r²SCAN+rVV10 with PBEsol's Born charges and ε∞ run on TiO2:Al (rutile, 2 Al_Ti + 1 V_O in 8 f.u.), lowest arrangement found, (110) film at +1% biaxial strain, space group Cm, the ideal rutile cell's axes a ≤ b, single domain at 0 K and fixed strain (remark: this method missed its lab check; undoped rutile TiO2 comes out much too soft) finished: mean zero-frequency dielectric permittivity ε(0) = 60.1, static εr perpendicular to the film surface = 34.8, εa(0) = 35.3, static dielectric tensor component εbb = 35.3, static εr along c = 110